First-principles data

1. Ca2Sn3Te5 [#139]: r²SCAN+rVV10 formation energy -0.92 eV per atom